Computed values

Within rev-vdW-DF2, the reaction MoCl2* → MoCl* + Cl* on Mo(110) precovered with 5.3 C per nm² (1.12 nm² cell) (remark: this method missed its lab check on clean surfaces' barriers; the surface itself rearranges; the layer has a lower arrangement that the search missed; the layer rearranges into a higher form than its reference, and a lower one may exist) is found to have an intrinsic activation energy of the surface step, from the adsorbed reactant of 0.15 eV.

Within r2SCAN+rVV10//rev-vdW-DF2, the reaction CH3C(CH3)CHC(CH3)CH3* → Hdmpd* + H* on Ru(10-15) (Hdmpd: 2,4-dimethyl-1,3-pentadiene) (remark: the same calculation in rev-vdW-DF2 missed its lab check) is found to have an intrinsic activation energy of the surface step, from the adsorbed reactant of 0.09 eV.

Within optB88-vdW//rev-vdW-DF2, the reaction CHCHCHCHC* → CCHCHCHC* + H* on Rh(111) (remark: the same calculation in rev-vdW-DF2 missed its lab check) is found to have an intrinsic activation energy of the surface step, from the adsorbed reactant of 0.42 eV.

Within RPBE//rev-vdW-DF2, CO₂* → CO* + O* on Ir(111) precovered with 3.9 CH/nm² (cell cross-section 1.03 nm^2) is found to have an intrinsic activation energy of the surface step, from the adsorbed reactant of 1.32 eV, a reverse barrier referenced to the products adsorbed separately of 1.14 eV, a transition-state energy referenced to the vapor-phase reactant of 1.39 eV and a transition-state destabilisation relative to the clean surface, both energies referenced to the gas (positive = less stable) of 0.30 eV.

Within RPBE//rev-vdW-DF2, the splitting of surface-bound CH₂CHC into surface-bound CHCHC and one hydrogen adatom on the silicon/titanium-terminated (131) face of C54 TiSi₂ (a-axis shortest, c-axis longest) (remark: the barrier may be too low, as DFT didn't follow the whole path) is found to have an intrinsic activation energy of the surface step, from the adsorbed reactant of 1.18 eV.